DFT results

When CdGeO3 perovskite (at a temperature of 300 K) is calculated with r2SCAN meta-GGA, the cubic anharmonicity of the forces at classical thermal amplitudes as a percentage of the harmonic term is 14, the percentage contribution of four-phonon processes to the scattering of heat-carrying phonons is 7 and the wave-like tunneling share of κ_L in percent is 9.